B3PW91 gives Ba2Ca2OP2 (No. 139) a computed band gap of 1.66 eV.
MACE-MPA-0 (machine-learned potential) gives a neutral Ge antisite on the Si site (site 1 of 5) in GeRu8Si7 (No. 123) (32-atom host supercell, chemical potentials taken from the elemental phases) a formation energy of 0.89 eV.
HSE06@PBE gives Pb3SeSn2Te4 (No. 8) a computed widest gap near the Fermi level of 0.541 eV and a computed gap between filled and empty levels of 0.541 eV.
MACE-MPA-0 (machine-learned potential) gives an Ag-on-Cr substitution in CrIr3 (No. 221) (1 of 8 replaced) a substitution energy of 2.37 eV.
DFT-PBEsol predicts that a (100)-oriented AsMgPd2 surface (No. 63) (t_film = 8.3 Å) has a density of states within about 0.2 eV of the Fermi level of 0.457 states/eV per atom.
DFT-PBEsol predicts that the (110) surface of ZrPdAg (I4mm) (4.9 Å film) has a work function of 4.20 eV.
DFT (r2SCAN) predicts that Tl substituting for In in TiAl3-type Pd3In (I4/mmm) (1 in 8) has a density of states within about 0.4 eV of the Fermi level of 0.479 states/eV per atom.
r2SCAN+rVV10 predicts that FH2K3 (No. 71) has an electron effective mass of 0.69 electron masses.